Simulation summary

Cu-[Al]-CHA zeolite with 1 Ge; PBE-D4; CO binding strength 157 kJ/mol; N2 binding strength 77.4 kJ/mol; CO2 binding strength 40.5 kJ/mol; Df 3.4 Å